When Ti6PdSb [Pm-3, #200] is calculated with r2SCAN, the enthalpy of formation is -0.39 eV/atom.
We ran r²SCAN+rVV10 on CaAu2F12 [P-4m2, #115] and found that its enthalpy of formation is -1.66 eV/atom.
We ran r²SCAN+rVV10 on beta-CuI [P-3m1, #164] and found that its enthalpy of formation is -0.18 eV/atom. In experiments on CuI (F-43m), the formation enthalpy is -67.8 kJ/mol (298.15 K).
When a randomly substituted solid solution of W(S1−xSex)2 (x = 0.25) [P63/mmc, #194] is calculated with r²SCAN+rVV10, the enthalpy of formation is -0.84 eV/atom.
We ran r2SCAN on a randomly substituted solid solution of Zr0.75Y0.25B12 [Fm-3m, #225] and found that its enthalpy of formation is -0.24 eV/atom.
We ran r2SCAN on a random alloy of Ni0.75Pd0.25Si [Pnma] and found that its enthalpy of formation is -0.46 eV/atom.
We ran r²SCAN+rVV10 on 4H(b)-TaSe2 and found that its enthalpy of formation is -0.93 eV/atom.
When TiCuGe2 [P4/nmm, #129] is calculated with r2SCAN, the enthalpy of formation is -0.34 eV/atom.
When a randomly substituted solid solution of (SbxIn1−x)2S3 (x = 0.625) [Pnma, #62] is calculated with r²SCAN+rVV10 (remark: The cell didn't keep the structure that is given, since its atoms moved up to 1.2 Å from their sites, so its values are those of a distorted form), the enthalpy of formation is -0.45 eV/atom.
When alpha-Cu3V2O8 [P-1] is calculated with r2SCAN, the enthalpy of formation is -1.71 eV/atom.
We ran r2SCAN on ordered W0.5Mo0.5O2 [P-1, #2] and found that its enthalpy of formation is -2.12 eV/atom.
When a random alloy of ZrO1.75S0.25 [P21/c] is calculated with r2SCAN (remark: The cell didn't keep the structure that is given, since its atoms moved up to 1.0 Å from their sites, so its values are those of a distorted form), the enthalpy of formation is -3.36 eV/atom.